Calculated properties

We ran r²SCAN+rVV10 on the reaction Si-H + NH3 → Si-NH2 + H2 of one molecule with one Si-H bond in hydrogenated amorphous silicon carbonitride (SiCN:H) with 21% H (modelled as Si46N32C26H28) (mean over 3 typical bonds) (remark: this method missed its lab check on reaction energies; the glass is a bond-switching model; this glass's gap and easiest reactions may be those of defects) and found that its reaction energy (from the free gas and the empty glass, with the by-product removed to the gas, negative if favourable) is -0.01 eV.
When a Ga atom (bonded to 5 O at 1.84 to 2.11 Å; 6.9 Å into the amorphous InGaZnO4 from the interface) in a stack of HfO$_2$ on InGaZnO$_4$ (both amorphous) is calculated with PBEsol ΔSCF on HSE06 geometries (remark: atoms' shifts narrowly missed their lab check; one small model of the interface), the core-level Ga 2p binding-energy shift (relative to the mean line inside the amorphous InGaZnO4) is 0.23 eV, the initial-state part of the Ga 2p shift (relative to the mean line inside the amorphous InGaZnO4) is 0.20 eV and the final-state (screening) part of the Ga 2p shift (relative to the mean line inside the amorphous InGaZnO4) is 0.03 eV.
When the reaction Mo(CO)6 → Mo(CO)5* + CO at a full inhibitor layer of butyltrihydroxysilane (bound by Si(nBu)(OH)3 + H* → SiC4H11O2* + H2O; 2.8 per nm²), less one molecule per cell, on amorphous SiO2 with 4.1 OH per nm² (1.45 nm² cell, gas at 10 Pa) is calculated with transition-state theory on optB88-vdW//r²SCAN+rVV10 (remark: not checked against measurements; an unconfirmed saddle; one patch of a glass that a learned potential made; the separated products may be too high; the slab has a lower form; with estimated vibrations), the log10 of the net rate per site in s⁻¹, ignoring competing reactions (150 °C) is -4.7, the log10 of the net rate per site in s⁻¹, ignoring competing reactions (250 °C) is -3.9 and the log10 of the net rate per site in s⁻¹, ignoring competing reactions (350 °C) is -3.4.
When B1 MgO with 1 substitutional Be on the Mg sublattice per 16-formula-unit supercell ((111) epilayer, in-plane strain 0%, space group R3m, pseudocubic a ≤ b ≤ c, monodomain, strain clamped, T = 0 K) is calculated with r²SCAN+rVV10 with PBEsol's Born charges and ε∞ (remark: this method missed its lab check; r2SCAN+rVV10 misses the rise in permittivity seen in real (Be,Mg)O films), the lowest principal static permittivity is 9.60, the middle principal static permittivity is 9.60 and the highest principal static permittivity is 10.2.
When (cyclopentadienyl)tris(dimethylamido)hafnium adsorbed on a full inhibitor layer of acetylacetone (enol) (bound by Hacac → C5H7O2* + ½ H2; 2.5 per nm²), less one molecule per cell, on bare Ru(0001) (1.57 nm² cell) is calculated with r²SCAN+rVV10, the shortest distance from the molecule's H to the surface's Ru is 2.44 Å, the height of the precursor's Hf above the undisturbed layer's top heavy atom is 2.5 Å and the net Bader charge of the adsorbed molecule is 0.04 e.
We ran ωB97M-V//ωB97X-D3(BJ) on the gas-phase dissociation WOCl4(NCMe)⁻ (in loosely held pieces) → WOCl4⁻ + MeCN (NCMe: acetonitrile) (remark: not checked against measurements) and found that its dissociation energy at 0 K is 0.45 eV.
When an O atom (bonded to 3 In and 1 Zn; 3.52 Å from the defect) at an O vacancy (charge +2; the missing O was bonded to 2 In and 1 Ga; nearest metals Ga at 2.1 Å, In at 2.4 Å, In at 2.8 Å, Ga at 3.5 Å and In at 3.8 Å) in amorphous InGaZnO4 (cooled at 270 K/ps) is calculated with r²SCAN (remark: not checked against measurements; a learned potential made the glass; includes a lasting rearrangement of the glass; without the cell's charged background, about 0.2 eV higher per unit of positive charge; with the core hole its sign may differ), the initial-state O 1s binding-energy shift (relative to its element's mean in the defect-free film) is 0.60 eV and the initial-state O 1s binding-energy shift (relative to the same atom without the defect) is 0.45 eV.
We ran r²SCAN+rVV10//rev-vdW-DF2 on the surface reaction cyclo[C(CH$_2$CH$_3$)(SiI$_3$)CHCHCHCH]* → cyclo[C(CH$_2$CH$_3$)(SiI$_2$)CHCHCHCH]* + I* on a δ-Ni$_2$Si(100) surface terminated by Ni (axes chosen so that b < a < c) (remark: the same calculation in rev-vdW-DF2 missed its lab check) and found that its activation barrier from the adsorbed reactant is 0.42 eV and its energy of the transition state relative to the gas-phase reactant is -1.92 eV.
When H loss from cyclo[CH$_2$CH$_2$CH$_2$CH$_2$CH$_2$CH$_2$CH$_2$CH$_2$]* to the surface, giving cyclo[CH$_2$CH$_2$CH$_2$CH$_2$CH$_2$CH$_2$CH$_2$CH]* + H*, on Rh(211) is calculated with harmonic transition-state theory on r²SCAN+rVV10//rev-vdW-DF2 (remark: the same calculation in rev-vdW-DF2 missed its lab check on barriers; the slab's lower magnetic state isn't used), the log10 of the forward rate constant in s⁻¹ (200 °C) is 8.9, the log10 of the forward rate constant in s⁻¹ (300 °C) is 9.6, the log10 of the forward rate constant in s⁻¹ (400 °C) is 10.1, the log10 of the backward rate constant in s⁻¹ (300 °C, per site at unit coverages) is 6.4 and the log10 of the reaction probability per collision from the gas (300 °C) is 0.0.
When the reaction Zr-O + H2O → Zr-OH + H-O of one molecule with one Zr-O bond in a-ZrSiO$_4$ (a single typical 2.12 Å bond between the attacked Zr (bound to 7 O) and the leaving O (bound to 3 Zr, angles to the bond 109° and 132°)) is calculated with r²SCAN on r²SCAN+rVV10 geometries (remark: barely checked against measurements; a learned potential made the glass; other bonds change too; probably about 0.2 eV too low, to judge by coupled cluster on molecules; the search is unsure in glasses with a metal; includes the molecule's move from another atom, where it may react more easily; the attacked bond doesn't fully break), the activation barrier (from the molecule's lowest state beside the bond) is 2.32 eV.
We ran r²SCAN with half a core hole on an O atom (neighbours Ga at 1.88 Å (which has 3 O), Zn at 1.96 Å (4 O), In at 2.24 Å (5 O), Zn at 2.31 Å (4 O); 2.24 Å from the defect) at an O vacancy (charge 0; the missing O was bonded to 2 In, 1 Ga and 1 Zn; nearest metals Ga at 1.5 Å, In at 1.9 Å, Zn at 2.0 Å, In at 2.6 Å and Ga at 3.0 Å) in In-Ga-Zn oxide (amorphous, 3:1:2 metal atomic ratio) (1 eV smearing, energy calibration from the experimental ZnO peak position) (remark: such values missed their lab check; a learned potential made the glass) and found that its onset of the O K-edge absorption (where the cross-section reaches 0.25 Mb) is 531.41 eV, its centroid of the O K-edge absorption (over 528 to 548 eV) is 538.54 eV, its peak energy of the O K-edge absorption (1st of 3 peaks) is 533.5 eV, its peak energy of the O K-edge absorption (2nd of 3 peaks) is 537.3 eV and its peak energy of the O K-edge absorption (3rd of 3 peaks) is 543.7 eV.
When HCN* on Co/Si-terminated CoSi$_2$(110) is calculated with detailed balance with unit sticking on rev-vdW-DF2 (remark: this method missed its lab check on binding energies), the log10 of the desorption rate constant in s⁻¹ (200 °C) is 2.2, the log10 of the desorption rate constant in s⁻¹ (300 °C) is 4.8 and the log10 of the desorption rate constant in s⁻¹ (400 °C) is 6.6.